Compound & Space group & System & Functional & Result \\
\hline
MgYAu4Zn2 & R-3m & - & DFT-PBEsol & bulk modulus 101 GPa \\
GdNi2O4 & I41/a & Co substituting for Ni, 1 in 8 & DFT-r2SCAN & density of states within about 0.4 eV of the Fermi level 0.309 states/eV per atom; spin polarisation near the Fermi level -59.88 %; net spin moment of the cell 33 μB; largest spin moment on one atom 6.751 μB \\